Calculated properties

Crystal; System; Functional; Remark; van der Waals footprint of the molecules as a fraction of the surface area; Largest pinhole diameter [Å]; Mean top-atom height of the adsorbed molecules above the surface [Å]
a-SiO2 surface covered with fluorine at 4.1 atoms/nm²; inhibitor layer of aniline (bound by aniline + F* → C6H6N* + HF), 1.45 nm² cell, 0.7 molecules per nm²; r2SCAN+rVV10; "one patch of a glass that a learned potential made; the slab has a lower form; this layer may not form"; 0.16; 10.3; 3.9
W (110), bare; inhibitor layer of (3-aminopropyl)triethoxysilane (bound by APTES → SiC7H18NO2* + C2H5O*), 1.48 nm² cell, 0.7 molecules per nm²; r2SCAN+rVV10; -; 0.54; 4.8; 4.6